We ran r2SCAN+D3(BJ) on YZr4N4 (I4/m) and found that its density of states within about 0.4 eV of the Fermi level is 0.332 states/eV per atom.
When Sr3NiAl3Ge2 (P-62m) is calculated with HISS, the density of states within about 0.4 eV of the Fermi level is 0.348 states/eV per atom, the shear modulus (Hill average) is 40.39 GPa, the Young's modulus (Hill average) is 98.56 GPa, the elastic constant C11 is 93.13 GPa, the elastic constant C12 is 33.40 GPa and the elastic constant C13 is 39.63 GPa.
We ran DFT (PBEsol) on γ′-TiCo3 and found that its density of states within about 0.4 eV of the Fermi level is 1.377 states/eV per atom, its spin polarisation near the Fermi level is -10.70 % and its largest spin moment on one atom is 0.199 μB.
We ran mBEEF on Mo_{V} in VRuRhZn (F-43m) (1 out of 8) and found that its density of states within about 0.4 eV of the Fermi level is 0.769 states/eV per atom.
We ran DFT (PBEsol) on a neutral In-on-As antisite in In3AlN3As (Pm) (32-atom cell) and found that its density of states within about 0.4 eV of the Fermi level is 0.102 states/eV per atom.
When Vac_{Ga}^{×} in Ca5MgGa2 (Fmmm) (32 atoms/cell) is calculated with DFT (PBEsol), the density of states within about 0.4 eV of the Fermi level is 0.901 states/eV per atom.
We ran PBEsol+SOC on U4Ir4GaSn (P4/m) (remark: doubtful) and found that its density of states within about 0.4 eV of the Fermi level is 1.865 states/eV per atom, its largest spin moment on one atom is 0.490 μB, its largest orbital moment on one atom, in size is 0.853 μB and its energy of mixing from U2Ir2Sn and U2Ir2Ga in the P4/mbm structure is -2.871 meV/atom.
When Se_{Cu}^{×} in CuIn2S2Se2 (C2) (35 atoms/cell) is calculated with HSE03, the density of states within about 0.4 eV of the Fermi level is 0.421 states/eV per atom.
When a neutral Sn-on-Au antisite in AuSn4Sb3 (Pmn21) (32-atom cell) is calculated with DFT (r2SCAN), the density of states within about 0.4 eV of the Fermi level is 0.279 states/eV per atom.
When a neutral Ga vacancy in Ti2Rh2Ni2GaAl (P-4m2) (32-atom cell) is calculated with DFT (PBEsol), the density of states within about 0.4 eV of the Fermi level is 0.814 states/eV per atom.
When a neutral O vacancy (2-fold site) in EuSeO3Cl (Pnma) (24-atom cell) is calculated with DFT (PBEsol), the density of states within about 0.4 eV of the Fermi level is 1.401 states/eV per atom, the spin polarisation near the Fermi level is 96.06 %, the net spin moment of the cell is 26 μB and the largest spin moment on one atom is 6.306 μB.
When Nb4CrFeB4 (P4/m) is calculated with PBEsol+SOC, the density of states within about 0.4 eV of the Fermi level is 0.431 states/eV per atom, the largest spin moment on one atom is 1.680 μB, the largest orbital moment on one atom, in size is 0.052 μB and the energy of mixing from Nb2FeB2 and Nb2CrB2 in the P4/mbm structure is -3.625 meV/atom.